{"compound": "KLiUSe3", "space_group": "Cmcm, No. 63", "method": "r²SCAN+rVV10", "magnitude of e²qQ/h at the Li site [MHz]": 0.042, "frequency of the uppermost Li NQR line [MHz]": 0.023}
{"compound": "YFeSb2", "space_group": "P4/nmm", "method": "r2SCAN", "electronic DOS at the Fermi energy [per eV per atom]": 0.35}
{"compound": "Mg3CoO4", "space_group": "Cmmm, No. 65", "method": "r²SCAN+U", "elastic constant C44 [GPa]": 133, "elastic constant C55 [GPa]": 97.8, "elastic constant C66 [GPa]": 134}
{"compound": "LaAu2Zn3", "space_group": "P6/mmm, No. 191", "method": "r2SCAN", "lanthanum 5d density of states at the Fermi energy per eV per lanthanum atom": 1.21, "lanthanum 4f density of states at the Fermi energy per eV per lanthanum atom": 0.14, "gold 5d density of states at the Fermi energy per eV per gold atom": 0.084, "zinc 3d density of states at the Fermi energy per eV per zinc atom": 0.008}
{"compound": "NiScGaO4", "space_group": "Imma", "method": "r²SCAN+U", "net spin moment [Bohr magnetons per atom]": 0.00}
{"compound": "NiSbO4", "space_group": "I4_1md, No. 109", "method": "r²SCAN+U", "λ_dip (reflectance) [nm]": 510, "dip reflectance [%]": 7}
{"compound": "LaRhTe", "space_group": "P63/mmc", "method": "r2SCAN", "ratio of absorption cross-section to particle volume for a small sphere suspended in water at wavelengths of 400 to 700 nm [μm²/μm³]": 14, "ratio of absorption cross-section to particle volume for a small sphere suspended in water at wavelengths of 700 to 1350 nm [μm²/μm³]": 5.0}
{"compound": "NaReO2F2", "space_group": "Cmcm, No. 63", "method": "r2SCAN", "Bader volume averaged over Na sites [Å^3]": 8.8, "Bader volume averaged over Re sites [Å^3]": 10.4, "Bader volume averaged over O sites [Å^3]": 14.5, "Bader volume averaged over F sites [Å^3]": 15.0}
{"compound": "Zr2TiSe4", "space_group": "C2/m, No. 12", "method": "r2SCAN", "Bader volume averaged over Zr sites [Å^3]": 14.4, "Bader volume averaged over Ti sites [Å^3]": 11.3, "Bader volume averaged over Se sites [Å^3]": 28.6}
{"compound": "Ca6Ag5", "space_group": "Immm, No. 71", "method": "r2SCAN", "calculated band-gap energy [eV]": 0.00}
{"compound": "Mg8Pd2Si", "space_group": "C2/m, No. 12", "method": "r2SCAN", "CIE L*": 87, "CIELAB a*": -1, "color parameter b*": 0.00, "CIELAB chroma": 1}
{"compound": "Sc2ZnSi2", "space_group": "P4/mbm, No. 127", "method": "r2SCAN", "ε″ (interband, 0.5 eV)": 53, "ε″ (interband, 0.75 eV)": 39, "ε″ (interband, 1 eV)": 32, "ε″ (interband, 1.25 eV)": 26, "ε″ (interband, 1.5 eV)": 20, "ε″ (interband, 2 eV)": 17}
{"compound": "Fe2RhPt", "space_group": "I4/mmm, No. 139", "method": "r2SCAN", "enthalpy of formation [eV atom⁻¹]": -0.28}
{"compound": "Ag2Pd(SO4)2", "space_group": "P-1", "method": "r2SCAN", "elastic constant C44 [GPa]": 12.1, "elastic constant C55 [GPa]": 7.1, "elastic constant C66 [GPa]": 5.3, "elastic constant C14 [GPa]": -7.1, "elastic constant C15 [GPa]": 8.5, "elastic constant C16 [GPa]": 5.3}
{"compound": "Cu3MnV4O14", "space_group": "P1, No. 1", "method": "r²SCAN+U", "elastic constant C11 [GPa]": 93.5, "elastic constant C12 [GPa]": 56.6, "elastic constant C13 [GPa]": 62.2, "elastic constant C22 [GPa]": 92.5, "elastic constant C23 [GPa]": 66.3, "elastic constant C33 [GPa]": 149}
{"compound": "Nd7O5(SeO3)4Cl3", "space_group": "P-1, No. 2", "method": "HSE06", "remark": "4f levels left out", "calculated E_g (direct) [eV]": 5.41}